Formula  Symmetry  System  Method  Result
Cu3GdO3  R-3c  -  r2SCAN  largest local moment 6.85 μB; magnetization 0.00 T; energy by which FM order is favored over the best competing order -3 meV per magnetic atom
Tl3Mn4As4  I4/mmm  -  r2SCAN  E_form -0.3 eV atom⁻¹
SnCu3BiS4  P-42m  -  r²SCAN+rVV10  E_form -0.2 eV atom⁻¹
KBaHgSb  P4/nmm  (101) surface  r2SCAN  VBM depth below vacuum 3.0 eV
ReFeF7  P-1  -  HSE06+D3  computed energy band gap 2.9 eV
calcium telluride  P63/mmc  -  derived from diffusion Monte Carlo on cohesion (with LDA's fixed nodes) and from the RPA on formation and cohesion (on r²SCAN's orbitals)  cohesive-energy deficit in the random-phase approximation (RPA) 0.31 eV atom⁻¹
ScBiTe3  R3m  -  r²SCAN+rVV10  computed minimum direct band gap 1.23 eV
Ni20Ca7H23  Cmmm  -  r2SCAN  volume 9 Å^3/atom